polar orthorhombic (Pca21) ZrO2 with Ba on 3.12% of the cation sites and compensating vacancies on 1.56% of the O sites, (001) film at -2% biaxial strain, one quasi-random Zr31BaO63 cell, single domain, axis 1 the long one and 3 along the polarization as counted from fluorite; DFT-PBEsol (remark: not checked against measurements; functionals disagree widely); clamped-film piezoelectric coefficient d33,f along the film normal -2.69 pm/V